According to DFT (PBEsol), the silver aluminum gallium sulfide Ag2AlGaS4 [I-4, #82] ((1,1) superlattice) has a directionally averaged hole effective mass (harmonic mean) of 0.526 m₀. At the hybrid DFT (HSE06) level, chalcopyrite magnesium silicon phosphide shows a directionally averaged hole effective mass (harmonic mean) of 0.356 m₀. According to HISS, hübnerite (manganese(II) tungstate) (remark: not the ground state) has a directionally averaged hole effective mass (harmonic mean) of 1.025 m₀ and a largest local spin magnetic moment μ_spin of 4.427 Bohr magnetons. As measured, MnWO4 (P2/c) has an ordered moment of 4.42 μB (for Mn). According to DFT (r2SCAN), Mg2TiGeO6 [C2/m, #12] ((1,1) superlattice) has a directionally averaged hole effective mass (harmonic mean) of 1.013 m₀.